Computed values

With r2SCAN + Boltzmann transport with a constant relaxation time, we obtain for cubic PbAu2 [Fd-3m, cubic] (geometry optimized at the r²SCAN level) (remark: this method missed its lab check on Hall coefficients for a constant mean free path) an ordinary Hall coefficient for ω_cτ ≪ 1 at 295 K (R_H < 0 for electrons) of -27.8 ×10⁻¹⁰ m³/C.

With TASK, we obtain for orthorhombic Pd2B [Pnnm, orthorhombic] (remark: not checked against measurements) a ballistic conductance per unit area across the (001) plane of 0.444 ×10¹⁵ S/m², a ballistic conductance per unit area across the (100) plane of 0.597 ×10¹⁵ S/m², a ballistic conductance per unit area across the (010) plane of 0.859 ×10¹⁵ S/m², a ballistic conductance per unit area across the (110) plane of 0.699 ×10¹⁵ S/m², a ballistic conductance per unit area across the (101) plane of 0.531 ×10¹⁵ S/m² and a ballistic conductance per unit area across the (011) plane of 0.554 ×10¹⁵ S/m².

Calculations on BBr(g) + e⁻ → B(g) + Br⁻(g) with B2GP-PLYP-D3(BJ)//ωB97X-D3(BJ) (remark: not checked against measurements) yield a thermochemical onset at 0 K of 1.03 eV.

With optB88-vdW//rev-vdW-DF2, we obtain for breakdown of Al(CH3)2 already adsorbed on rhodium (111) into Al(CH3)* and CH3* (remark: the same calculation in rev-vdW-DF2 missed its lab check; no saddle was found on the path) a proposed-path barrier height above the adsorbed initial state of 0.01 eV.

Calculations on Sc-doped polar orthorhombic Hf0.5Zr0.5O2 (Pca2₁) with Sc on 12.5% of cation sites and charge-compensating vacancies on 3.12% of O sites (stress-free, one Hf14Zr14Sc4O62 SQS, monodomain, 1 = long axis, 3 = polarization direction with fluorite as the nonpolar reference) with r2SCAN+rVV10 (remark: not checked against measurements; functionals disagree widely) yield an e33 of -0.05 C/m².

Calculations on the decomposition of chemisorbed or physisorbed SiF3 to surface-bound SiF2 and F on Co/Si-terminated CoSi(100) with optB88-vdW//rev-vdW-DF2 (remark: not checked against measurements) yield a ΔE_rxn (species adsorbed separately) of 0.56 eV.

With DFT (r2SCAN), we obtain for C trapped at a vacancy of Al in PtAl2 [Fm-3m] (C next to 4 Al and 1 Pt, host Pt displaced off the lattice sites) a d_min(C-Al) of 2.06 Å, a d_min(C-Pt) of 2.15 Å, a C–vacancy distance (vacancy on the nearest ideal Pt site) of 0.77 Å and a distance from C to the nearest Al vacancy of 3.1 Å.

Calculations on the gas-phase reaction W(NEt2)5 → W(NHEt)(NEt2)4 + C2H4 with PBE0-D3(BJ) (remark: not checked against measurements) yield a one-step enthalpy of the transition state relative to the reactants at 298 K of 263.1 kJ mol⁻¹ and a ΔS^‡ for one step at 298 K, 1 bar of 5 J/(mol K).

With LAK on r2SCAN geometries, we obtain for an O atom (bonded to 1 Ga and 3 Zn; to 1 Ga and 2 Zn without the defect; 2.94 Å from the defect) at interstitial H (charge -1; as a hydroxyl; nearest metals Zn at 2.4 Å, Zn at 2.4 Å, Zn at 2.6 Å, Ga at 2.7 Å and Ga at 2.8 Å) in amorphous 1:3:6 indium-gallium-zinc oxide (remark: such values missed their lab check; a learned potential made the glass; metals trap two of the electrons, and in HSE06 such forms are almost never as stable as charge +1; includes a lasting rearrangement of the glass) a ¹⁷O C_Q of -3.66 MHz.

Calculations on one Zn atom on free-standing pristine monolayer GaSe with HSE06+rVV10 on r2SCAN+rVV10 geometries (remark: not checked against measurements) yield a permeation barrier across the sheet, referenced to the landing site of 2.09 eV.

With r2SCAN+rVV10//rev-vdW-DF2, we obtain for the reaction CF3* → CF2* + F* on Ir(211) (remark: not checked against measurements) a ΔE_rxn (species adsorbed separately) of -0.83 eV.

Calculations on wurtzite-type GaN with zinc substituted on 16.7% and zirconium on 16.7% of the cation sites (unstressed, disorder represented by a single Ga32Zn8Zr8N48 quasirandom cell) with DFT (PBEsol) (remark: not checked against measurements) yield a clamped static relative permittivity perpendicular to the c axis of 12.00 and an ε_zz (static, z ∥ c) at constant strain of 16.06.

With HISS, we obtain for hydrogen interstitial (H_i) in a-In-Ga-Zn-O with In:Ga:Zn = 4:2:3 (168-atom supercell, sample 1) (remark: a learned potential made the glass; not checked against measurements) a charge transition level ε(+1/-1) below the CBM using the lowest-energy site of each charge state (-1 state restricted to the hydride) of -0.79 eV and a (+1/-1) charge transition level below the conduction band minimum, between the most stable site of each charge state of -0.78 eV.

With ωB97X-D3(BJ), we obtain for gaseous COI2 (name: diiodooxocarbon) a Hirshfeld partial charge on carbon of 0.08 e, a Hirshfeld partial charge on oxygen of -0.18 e and a Hirshfeld charge on each I atom of 0.05 e.

Calculations on an ordered monolayer of the phosphonic acid C4H11O3P (R-PO(OH)2 → RPO3H* + ½ H2, R = butyl) on clean TiN(100) (2-molecule cell, 4.48 molecules/nm²) with rev-vdW-DF2 (remark: this kind of calculation missed its lab check; such tilts were far too large) yield an average cant angle of the tails, measured from the surface normal of 37 degrees.

Calculations on hydrogen interstitial (H_i) in a-In-Ga-Zn-O with In:Ga:Zn = 1:1:4 (156-atom supercell, sample 6) with DD-PBE0 (remark: a learned potential made the glass; not checked against measurements) yield a charge transition level ε(+1/-1) below the CBM using the lowest-energy site of each charge state (-1 state restricted to the hydride) of -0.44 eV and a (+1/-1) charge transition level below the conduction band minimum, between the most stable site of each charge state of -0.32 eV.

Calculations on one N atom replacing one O atom in a-InGaZnO4 at a reduced density of 5.24 g/cm³ (O site, d(Zn–O) = 1.86, 1.89 Å and d(In–O) = 2.05 Å in the defect-free cell) with HSE06 (relaxed in HSE06) (remark: a learned potential made the glass; not checked against measurements, and a related check on crystals missed; the RPA puts such levels lower in energy; one site in one model) yield an E_c − ε(-1/+1) of 1.03 eV.

Calculations on interstitial N adjacent to Ge incorporated on the Ga sublattice in GaN (charge 0, atom: Ge with 4 N at 1.76 to 1.90 Å, part of the defect) with PBEsol ΔSCF on r2SCAN geometries (remark: such values missed their lab check) yield a Ge 2p core-level binding energy shift relative to substitutional Ge on the Ga site in charge state +1 of -0.99 eV.

With rev-vdW-DF2, we obtain for CO(ads) on Ru(10-15) (surface cell area 1.35 nm²) a Φ at 0.7 adsorbates per nm² of 4.95 eV, an average QTAIM (Bader) charge per adsorbate at 0.7 nm⁻² of -0.82 e, a Φ at 3.0 adsorbates per nm² of 5.70 eV, an average QTAIM (Bader) charge per adsorbate at 3.0 nm⁻² of -0.45 e, a Φ at 5.9 adsorbates per nm² of 6.45 eV and an average QTAIM (Bader) charge per adsorbate at 5.9 nm⁻² of -0.26 e.

With r2SCAN with half a core hole, we obtain for an O atom (neighbours Zn at 1.96 Å (which has 4 O), Zn at 2.09 Å (5 O), In at 2.16 Å (6 O), In at 2.18 Å (6 O)) in amorphous 5:1:3 indium-gallium-zinc oxide (defect-free, melt-quenched sample 1, broadened by 1 eV, energy scale aligned to the experimental peak of ZnO) (remark: such values missed their lab check; a learned potential made the glass) an oxygen K-edge photoabsorption onset (defined by σ reaching 0.25 Mb) of 531.76 eV, an intensity-weighted mean energy of the O K-edge absorption (528–548 eV) of 538.46 eV, a 1st peak energy in O K-XANES (of 2 peaks) of 533.7 eV and an O K-edge XAS peak position (peak 2 of 2) of 538.4 eV.

With r2SCAN+rVV10 + harmonic transition-state theory, we obtain for a V_S center near the BN (hexagonal)/MoS2 (monolayer) interface (1.5 Å into the monolayer MoS2 from interface 1, total charge 0, reaction: the S vacancy + H2 → 2 H on its cations) (remark: one path at one site in one model; may include a change elsewhere in the stack; a lower spin state wasn't relaxed; only H's modes are counted; no tunnelling; not checked against measurements) a H/D KIE for the forward step at 125 °C of 1.6, a H/D KIE for the forward step at 400 °C of 1.6, a k_r,H/k_r,D at 125 °C of 1.0 and a k_r,H/k_r,D at 400 °C of 1.1.

With r2SCAN + spin-orbit coupling, we obtain for B2 ScAg [Pm-3m] (r2SCAN structure) a ⟨v_F⟩ of 5.77 ×10⁵ m/s.

With r2SCAN+rVV10, we obtain for the reaction N2(g) → N2* (addition to dangling bonds; one N atom bonds to each site) at two top atoms that surface each other across a trough (bare Si and bare C) on 4H-SiC(11-20) that is otherwise covered with H (1.07 nm² surface cell) a ZPE contribution to the overall reaction energy, from the separated reactants to the product of 0.09 eV.

With r2SCAN with semicore states, we obtain for an O atom (bonded to 2 In and 1 Ga at 1.84 to 2.20 Å) in amorphous In-Ga-O with In:Ga = 1:1 (quenched sample no. 3, free of defects) (remark: such values missed their lab check; a learned potential made the glass) a ¹⁷O C_Q of 4.88 MHz.